First-principles data

| formula | case | method | distance from the Ba atom to its nearest neighbour, S (charge +2) [Å] | displacement of the Ba atom from the lattice site (charge +2) [Å] | distance from the Ba atom to its nearest neighbour, S (charge 0) [Å] | displacement of the Ba atom from the lattice site (charge 0) [Å] |
|---|---|---|---|---|---|---|
| zinc-blende cadmium sulphide | Ba_Cd center | DD-RSH-CAM | 2.90 | 1.47 | 2.88 | 0.07 |